Calculated properties

[r2SCAN+rVV10] clean Co(0001), S atom (bonded to H and C, and to 2 Co of the surface) of intact adsorbed PhSH, adsorbed at a surface density of 1.19 × 10¹⁴ per cm² (remark: at best metastable, as a reacted form is lower): S-H bond distance = 1.38 Å, S-C bond distance = 1.77 Å, d_min(S_ads–Co_surf) = 2.23 Å, longest S–Co bond length to the surface = 2.25 Å, height h above the top non-H atom of the adsorbate-free slab = 1.9 Å
[r2SCAN+rVV10] fluorinated monoclinic HfO2(-111), with 18.3 F per nm², S atom (bonded to H and C, and to Hf of the surface) of intact adsorbed BuSH, coverage 0.76 per nm² (remark: the surface is metastable, as it has a lower form; a bond of the surface opens): S-H bond distance = 1.34 Å, S-C bond distance = 1.83 Å, S–Hf(surf) bond length = 2.90 Å, height h above the top non-H atom of the adsorbate-free slab = 0.7 Å